Calculated properties

Calculations on palmierite-type Ba$_3$Nb$_2$O$_8$ (R-3m, rhombohedral) with r2SCAN+rVV10 yield a mass per unit volume of 5.41 g/cm^3, a ΔE vs. competing phases of 45 meV/atom and an energy of cohesion of 6.51 eV per atom.
Calculations on B2 MnZn with r²SCAN yield a stabilisation energy of non-collinear magnetic order with respect to the lowest-energy collinear order of 65.6 meV per magnetic atom, a non-collinear energy gain ΔE at fixed cell and atomic positions of 58.6 meV per magnetic atom, an energy lowering from the most stable planar or collinear to a non-coplanar spin structure of 0.0 meV per magnetic atom, a stabilisation energy of the lowest-energy order found (collinear or non-collinear) with respect to the candidate's own magnetic order of 65.6 meV per magnetic atom, an angle between moments on the nearest non-collinearly aligned neighbours of 104 ° and a net moment per magnetic atom from an unconstrained noncollinear calculation of 2.29 Bohr magnetons.